Calculated properties

Task: estimate the r2SCAN+rVV10 result for Zr$_{5}$Pb$_{3}$P in P6$_{3}$/mcm, #193.
Answer: density of states within about 0.4 eV of the Fermi level 0.506 states/eV per atom

Task: estimate the DFT (PBEsol) result for Cd substituting for Ti (6-fold site) in Ti4Cu2O in Fd-3m (1 in 16).
Answer: density of states within about 0.4 eV of the Fermi level 0.946 states/eV per atom, spin polarisation near the Fermi level -1.65 %, net spin moment of the cell 1.249 μB and largest spin moment on one atom 0.069 μB

Q: What does r2SCAN meta-GGA give for LaIrPdGa2 in P4/nmm?
A: The density of states within about 0.4 eV of the Fermi level is 0.680 states/eV per atom.

Q: What does HSE06 hybrid DFT give for a neutral missing Y atom in Y$_{3}$GaN in Pm-3m, #221 (40-site supercell)?
A: The density of states within about 0.4 eV of the Fermi level is 0.297 states/eV per atom.

Task: estimate the DFT (PBEsol) result for a Na-on-Sr substitution (site 1 of 2) in Sr$_{2}$CuGa in R3m, #160 (site fraction 1/14).
Answer: density of states within about 0.4 eV of the Fermi level 0.771 states/eV per atom

Task: estimate the HSE06 hybrid DFT result for a neutral Ga vacancy (site 3 of 3) in Sr2Zn3Ga4Si in P-4m2 (30-atom cell).
Answer: density of states within about 0.4 eV of the Fermi level 0.263 states/eV per atom

Task: estimate the TM result for θ-Al$_{2}$Cu.
Answer: density of states within about 0.4 eV of the Fermi level 0.342 states/eV per atom

Q: What does BEEF-vdW give for neutral Au on the Zn site (site 3 of 3) in Ba$_{2}$PdAu$_{3}$Zn$_{4}$ in P-4m2, #115 (30-site supercell)?
A: The density of states within about 0.4 eV of the Fermi level is 0.444 states/eV per atom.

Task: estimate the GAM result for Se substituting for P in BaInP in Pnma (1 in 8).
Answer: density of states within about 0.4 eV of the Fermi level 0.285 states/eV per atom

Task: estimate the DFT (PBEsol) result for Ag substituting for Cu (12-fold site) in Cu7Al6 in R-3m (1 in 28) (remark: doubtful).
Answer: density of states within about 0.4 eV of the Fermi level 0.302 states/eV per atom

Q: What does MS0 give for Nb$_{6}$AlGa in Pm-3, #200?
A: The density of states within about 0.4 eV of the Fermi level is 1.170 states/eV per atom and the energy of mixing from Nb3Al and Nb3Ga in the Pm-3n structure is -2.490 meV/atom.

Q: What does HSE12 give for a neutral Al-on-Zn antisite (site 2 of 3) in Ba2Zn4AlSn3 in P-4m2 (30-atom cell)?
A: The density of states within about 0.4 eV of the Fermi level is 0.222 states/eV per atom.

Task: estimate the r2SCAN meta-GGA result for a neutral La-on-Co antisite (4-fold site) in La2Co3PtAs4 in P-4m2 (30-atom cell).
Answer: density of states within about 0.4 eV of the Fermi level 0.375 states/eV per atom, spin polarisation near the Fermi level 1.04 %, net spin moment of the cell 2.704 μB and largest spin moment on one atom 1.533 μB

Q: What does r2SCAN meta-GGA give for a Pd-on-Cu substitution in Zr$_{2}$CuP in Amm2, #38 (site fraction 1/7)?
A: The density of states within about 0.4 eV of the Fermi level is 0.592 states/eV per atom.

Task: estimate the r2SCAN meta-GGA result for a Ga-on-Ge substitution (next to 4 Si) in Sn$_{3}$Ge$_{2}$Si$_{7}$ in Cm, #8 (site fraction 1/6).
Answer: density of states within about 0.4 eV of the Fermi level 0.074 states/eV per atom

Q: What does r2SCAN meta-GGA give for Nb4Mn4Ni4AlGa3 in P-43m?
A: The density of states within about 0.4 eV of the Fermi level is 0.753 states/eV per atom and the energy of mixing from NbMnNiAl and NbMnNiGa in the F-43m structure is -0.195 meV/atom.